First-principles data

According to PBEsol, CdZnSSe in P3m1 (lattice fixed to that of HgZnSSe) has a mean distance to the nearest neighbour of 2.412 Å and a mean distance from the Cd site to its 4 nearest neighbours of 2.549 Å.

According to PBE, Si5C4Ge in Cm (+4.5% shear strain between [100] and [010]) has a mean distance to the nearest neighbour of 1.854 Å, a shortest distance from C to its first shell of neighbours of 1.590 Å and a longest distance from C to its first shell of neighbours of 2.021 Å.

At the PBEsol level, a free-standing 2D crystal of Hf2S2SeTe (-1.2% equibiaxial in-plane strain) shows a mean distance to the nearest neighbour of 2.591 Å, a height between the outermost atoms of 3.316 Å, a shortest distance from S to its first shell of neighbours of 2.501 Å and a longest distance from S to its first shell of neighbours of 2.523 Å.

According to PBEsol, the chromium titanium molybdenum nitride CrTi3MoN5 in I4mm (lattice fixed to that of CrTi3ZrN5) has a mean distance to the nearest neighbour of 2.081 Å and a mean distance from the Mo site to its 6 nearest neighbours of 2.154 Å.

At the PBEsol level, the lithium mercury gallium arsenide Li2HgGa2As in P3m1 (lattice fixed to that of Li2InGa2As) shows a mean distance to the nearest neighbour of 2.674 Å and a mean distance from the Hg site to its 10 nearest neighbours of 2.834 Å.

At the PBEsol level, a sheet of CuNiBr4 shows a mean distance to the nearest neighbour of 2.493 Å, a height between the outermost atoms of 2.857 Å, a lattice constant a of 3.584 Å, a lattice constant b of 6.336 Å and a mean distance from the Cu site to its 6 nearest neighbours of 2.550 Å.

At the PBEsol level, Ag2Cu2Al in R3m (+1.6% biaxial strain in the (0001) plane, other dimensions held) shows a mean distance to the nearest neighbour of 2.621 Å, a shortest distance from Cu to its first shell of neighbours of 2.521 Å and a longest distance from Cu to its first shell of neighbours of 2.824 Å.

According to PBEsol, K2SbNbO6 in P4/mmm (-2.4% biaxial strain parallel to (001), zero out-of-plane strain) has a mean distance to the nearest neighbour of 2.114 Å, a shortest distance from O to its first shell of neighbours of 1.945 Å and a longest distance from O to its first shell of neighbours of 1.988 Å.

At the LDA level, Si3N4 (silicon nitride) in Fd-3m (lattice fixed to that of Ge3N4) shows a mean distance to the nearest neighbour of 1.919 Å and a mean distance from the Si site to its first shell of neighbours of 1.957 Å.

According to PBE, the lead zirconium tin oxide Pb2ZrSnO6 in Pm (lattice fixed to that of Pb2ZrTiO6) has a mean distance to the nearest neighbour of 2.113 Å and a mean distance from the Sn site to its 5 nearest neighbours of 2.031 Å.

According to PBE, WZ indium arsenide (lattice fixed to that of InP) has a mean distance to the nearest neighbour of 2.578 Å and a mean distance from the As site to its 4 nearest neighbours of 2.580 Å.

According to PBEsol, BaSrTi2O6 in P4mm (+3% biaxial strain in the (001) plane, other dimensions held) has a mean distance to the nearest neighbour of 2.103 Å, a shortest distance from Sr to its first shell of neighbours of 2.723 Å and a longest distance from Sr to its first shell of neighbours of 2.863 Å.

According to PBEsol, TiAl3-type VPd3 (lattice fixed to that of TaPd3) has a mean distance to the nearest neighbour of 2.740 Å and a mean distance from the V site to its 12 nearest neighbours of 2.764 Å.

At the PBEsol level, intermetallic GaMn in P4/mmm (lattice fixed to that of NiMn) shows a mean distance to the nearest neighbour of 2.476 Å and a mean distance from the Ga site to its 12 nearest neighbours of 2.493 Å.

At the PBEsol level, ordered Sn0.2Si0.3Ge0.5 in I-4m2 (+3% biaxial strain parallel to (100), zero out-of-plane strain) shows a mean distance to the nearest neighbour of 2.522 Å, a shortest distance from Sn to its first shell of neighbours of 2.636 Å and a longest distance from Sn to its first shell of neighbours of 2.656 Å.

According to r2SCAN, Ta2O5 in Pmm2 (+0.75% shear strain between [001] and [100]) has a mean distance to the nearest neighbour of 1.935 Å, a shortest distance from O to its first shell of neighbours of 1.920 Å and a longest distance from O to its first shell of neighbours of 2.144 Å.

According to PBE, the barium platinum gold arsenide Ba2PtAuAs2 in P-6m2 (+1.5% biaxial strain parallel to (11-20), zero out-of-plane strain) has a mean distance to the nearest neighbour of 2.880 Å, a shortest distance from Pt to its first shell of neighbours of 2.588 Å and a longest distance from Pt to its first shell of neighbours of 2.606 Å.

According to PBE, Sc5GaN6 in C2/m (+3% shear strain between [001] and [010]) has a mean distance to the nearest neighbour of 2.193 Å, a shortest distance from Sc to its first shell of neighbours of 2.193 Å and a longest distance from Sc to its first shell of neighbours of 2.282 Å.

At the PBEsol level, the strontium titanium lead oxide Sr2TiPbO6 in Fm-3m (lattice fixed to that of Ba2TiPbO6) shows a mean distance to the nearest neighbour of 2.177 Å and a mean distance from the Sr site to its 12 nearest neighbours of 2.921 Å.

At the PBE level, ordered Cd0.5Zn0.5S in R3m (-3% biaxial strain parallel to (0001), zero out-of-plane strain) shows a mean distance to the nearest neighbour of 2.365 Å, a shortest distance from S to its first shell of neighbours of 2.310 Å and a longest distance from S to its first shell of neighbours of 2.503 Å.

At the PBEsol level, a free-standing 2D crystal of BiSb3Te6 (+1% equibiaxial in-plane strain) shows a mean distance to the nearest neighbour of 3.010 Å, a height between the outermost atoms of 7.324 Å, a shortest distance from Sb to its first shell of neighbours of 2.942 Å and a longest distance from Sb to its first shell of neighbours of 3.191 Å.

According to PBE, SnS (tin monosulfide) in Fm-3m (lattice fixed to that of SnSe) has a mean distance to the nearest neighbour of 3.026 Å and a mean distance from the S site to its 6 nearest neighbours of 3.026 Å.

According to PBEsol, ordered Zr0.5Hf0.5N in P-6m2 (lattice fixed to that of ZrTiN2) has a mean distance to the nearest neighbour of 2.190 Å and a mean distance from the Hf site to its 6 nearest neighbours of 2.186 Å.

According to PBE, SnGeSeTe in R3m (+3% strain along [0001], no Poisson relaxation) has a mean distance to the nearest neighbour of 2.863 Å, a shortest distance from Sn to its first shell of neighbours of 2.859 Å and a longest distance from Sn to its first shell of neighbours of 2.859 Å.

According to PBE, OsSi in P213 (on the lattice of FeSi) has a mean distance to the nearest neighbour of 2.310 Å and a mean distance from the Os site to its 13 nearest neighbours of 2.545 Å.

According to PBE, MgCdSn2O6 in R3 (+3% biaxial strain in the (0001) plane, other dimensions held) has a mean distance to the nearest neighbour of 2.136 Å, a shortest distance from O to its first shell of neighbours of 2.112 Å and a longest distance from O to its first shell of neighbours of 2.305 Å.

According to PBEsol, Rb2GeSe3 in C2/m (-2.4% strain along [001], no Poisson relaxation) has a mean distance to the nearest neighbour of 2.679 Å, a shortest distance from Se to its first shell of neighbours of 2.306 Å and a longest distance from Se to its first shell of neighbours of 2.439 Å.

According to PBEsol, a free-standing 2D crystal of HfS2 (hafnium disulfide) (+0.75% equibiaxial in-plane strain) has a mean distance to the nearest neighbour of 2.539 Å, a height between the outermost atoms of 2.876 Å, a shortest distance from Hf to its first shell of neighbours of 2.539 Å and a longest distance from Hf to its first shell of neighbours of 2.539 Å.

According to PBEsol, intermetallic FePt2Mn in Pmmm (-3% strain along [010], no Poisson relaxation) has a mean distance to the nearest neighbour of 2.617 Å, a shortest distance from Pt to its first shell of neighbours of 2.614 Å and a longest distance from Pt to its first shell of neighbours of 2.749 Å.

At the r2SCAN level, ordered Zr0.25Ti0.75Si in P2_1/m (+2.25% strain along [010], no Poisson relaxation) shows a mean distance to the nearest neighbour of 2.527 Å, a shortest distance from Zr to its first shell of neighbours of 2.656 Å and a longest distance from Zr to its first shell of neighbours of 2.850 Å.

According to PBEsol, Na3As (sodium arsenide) in Fm-3m (-1.5% strain along [110], no Poisson relaxation) has a mean distance to the nearest neighbour of 3.030 Å, a shortest distance from As to its first shell of neighbours of 3.028 Å and a longest distance from As to its first shell of neighbours of 3.067 Å.

According to PBEsol, rutile TiO2 in P42/mnm (on the lattice of NbO2) has a mean distance to the nearest neighbour of 1.947 Å and a mean distance from the Ti site to its 6 nearest neighbours of 2.022 Å.